PBEsol+DMFT at 600 K with a fixed double counting, paramagnetic run on Fe4GaAl3 (Im-3m), double counting: fixed, bands: pbesol, kelvin: 600 finished: paramagnetic DMFT band gap = 0.0 eV, DMFT mass enhancement 1/Z = 1.75, DMFT Sommerfeld coefficient per mole of formula units = 47.7 mJ/(mol K²), maximum persistent local magnetic moment along one axis in the paramagnetic state (DMFT) = 0.61 μB, largest DMFT instantaneous on-site magnetic moment (z component) = 1.74 μB
r2SCAN run on Li22PdTe12 (P-4m2) finished: bulk modulus = 28 GPa
r²SCAN+rVV10 run on Ti2WO7 (P21/c) finished: ΔE_f = -2.9 eV/atom
r²SCAN+rVV10 run on NiTe2 (Pnnm), (010) surface, no spin finished: surface energy = 0.3 J/m^2
r²SCAN+DMFT at 600 K with a fixed double counting, paramagnetic run on hexagonal Sc₂Fe₃Si (P6₃/mmc), double counting: fixed, bands: r2scan, kelvin: 600 finished: paramagnetic DMFT band gap = 0.0 eV, maximum persistent local magnetic moment along one axis in the paramagnetic state (DMFT) = 0.82 μB, largest DMFT instantaneous on-site magnetic moment (z component) = 1.89 μB
HSE06 run on BaCaBe4P4 (Cmmm) finished: calculated smallest direct gap = 1.37 eV
r2SCAN run on orthorhombic Hf₂GeN₄ (Pmma) finished: V/N = 12 Å³ per atom
r2SCAN run on Ti4Cd3B6 (P-6m2), (0001) surface finished: surface energy = 0.8 J/m^2